First-principles data

Calculations on the (110) surface of B19 WIr (3.5 Å thick) with vdW-DF-C09 yield an E_vac − E_F of 4.17 eV.